According to PBEsol on r2SCAN geometries, dissolved Au in HfN (space group Fm-3m) (rich limits set by the pure elements or spontaneous vacancies, ignoring other compounds) (remark: the same calculation in r2SCAN missed its lab check) has an activation energy for Hf-vacancy-mediated diffusion at equilibrium under Hf-rich conditions, referenced to the most stable site of 6.46 eV, a Q (V_N mechanism, equilibrium, Hf-rich, from the most stable site) of 3.37 eV, a Q (V_Hf mechanism, equilibrium, N-rich, from the most stable site) of 3.23 eV and an activation energy for N-vacancy-mediated diffusion at equilibrium under N-rich conditions, referenced to the most stable site of 7.72 eV.